Ba4SrAu2O8 (No. 139), Sr_{i}^{×} defect, 30-atom simulation cell by HSE06 hybrid DFT => computed widest DOS gap near the Fermi level EF 1.047 eV, computed energy separation between the highest filled and lowest empty states 0.939 eV, M_tot per cell 2 Bohr magnetons, maximum atom-resolved spin moment 0.473 Bohr magnetons
Sr2ScBiO6 (No. 148), (11-20) surface plane, film thickness 5.8 Å by r2SCAN meta-GGA => electron affinity (EA) 3.88 eV
Pd3PtNi6 (No. 6) by MACE-MPA-0 (machine-learned potential) => K0 188 GPa
BaIrNiAs2 (No. 119) by MACE-MPA-0 (machine-learned potential) => G_Hill 23.33 GPa, Hill-averaged Young's modulus 62.38 GPa, elastic stiffness c11 112.4 GPa, elastic stiffness c12 31.73 GPa, elastic stiffness c13 53.42 GPa, elastic stiffness c33 75.03 GPa